{"formula": "CsBeBr3 (cesium beryllium bromide)", "sg": "R3m", "case": "neutral Vac_Br, 35-atom cell, from the pure elements", "xc": "HSE06", "remark": "doubtful: it includes the strain energy of another functional's geometry", "defect formation energy [eV]": 3.7}
{"formula": "TmFe4Cu3O12 (thulium iron copper oxide)", "sg": "Im-3", "case": "neutral H_i, 40-atom cell, from the pure elements", "xc": "PBEsol", "defect formation energy [eV]": 0.2}
{"formula": "In2Al3As3Sb2", "sg": "Imm2", "case": "neutral Sb vacancy (next to 4 In), 50-atom cell, from the pure elements", "xc": "r²SCAN+rVV10", "remark": "doubtful: it includes the strain energy of another functional's geometry", "defect formation energy [eV]": 1.2}
{"formula": "Sr3CaFe4O12 (strontium calcium iron oxide)", "sg": "Amm2", "case": "neutral Vac_Sr (site 3 of 3), 40-atom cell, from the pure elements", "xc": "HSE06", "remark": "doubtful: it includes the strain energy of another functional's geometry", "defect formation energy [eV]": 9.6}
{"formula": "TaNb3P4", "sg": "P1", "case": "neutral P vacancy (site 4 of 5), 32-atom cell, from the pure elements", "xc": "PBEsol", "defect formation energy [eV]": 4.5}
{"formula": "FeCl4 (iron chloride)", "sg": "Cmmm", "case": "neutral Vac_Fe, 40-atom cell, Fe-rich", "xc": "rVV10", "defect formation energy [eV]": 4.2}
{"formula": "Mn2Fe4PdNi5", "sg": "P2/m", "case": "neutral Fe vacancy (next to 2 Fe, 2 Mn and 8 Ni), 24-atom cell, from the pure elements", "xc": "optPBE-vdW", "remark": "doubtful: it includes the strain energy of another functional's geometry", "defect formation energy [eV]": 1.2}
{"formula": "In2Al2AsSb3", "sg": "Cm", "case": "neutral As_Al (site 2 of 4), 48-atom cell, from the pure elements", "xc": "r²SCAN+rVV10", "defect formation energy [eV]": 1.7}